Simulation summary

compound & symmetry & functional & total magnetic moment per atom [μB/atom] \\
\hline
CrAsTe3 & Pmc2_1, #26 & r2SCAN+rVV10 & 0.00 \\